## Si5C7 in Amm2
r2SCAN+rVV10 results
ΔE$_{f}$: 0.83 eV/atom

## chromium iron palladium oxide (Cr$_{3}$Fe$_{2}$PdO$_{8}$) in #12
PBE+U results
ΔE$_{f}$: -1.85 eV/atom

## barium niobium ruthenium oxide (Ba$_{2}$NbRuO$_{6}$) in #225
PBE results
ΔE$_{f}$: -2.45 eV/atom

## Li$_{8}$OS$_{3}$ in #221
MACE-MPA-0 (machine-learned potential) results
ΔE$_{f}$: -1.40 eV/atom

## lead cadmium sulfide (PbCd$_{3}$S$_{4}$) in #160
PET-MAD-S 1.6 (machine-learned potential) results
ΔE$_{f}$: -0.72 eV/atom

## nickel dichloride (NiCl$_{2}$), 2D sheet
PBEsol results
ΔE$_{f}$: -0.67 eV/atom

## Co$_{3}$Pt$_{2}$Ni$_{3}$ intermetallic in #6
LAK results
remark: doubtful: it includes the strain energy of another functional's geometry
ΔE$_{f}$: 0.01 eV/atom

## Ag$_{2}$PS$_{4}$Sb in #12
PET-OMAD-S (machine-learned potential) results
ΔE$_{f}$: -0.08 eV/atom

## CdMnSeTe in #160, spins ferromagnetic
PBE results
ΔE$_{f}$: -0.35 eV/atom

## NaHV2O6 in R3
PBEsol results
ΔE$_{f}$: -2.01 eV/atom

## sodium lithium cobalt fluoride (NaLiCoF$_{4}$) in #91
PBE+U results
ΔE$_{f}$: -2.77 eV/atom

## CSi$_{6}$Sn in #111
r2SCAN results
ΔE$_{f}$: 0.31 eV/atom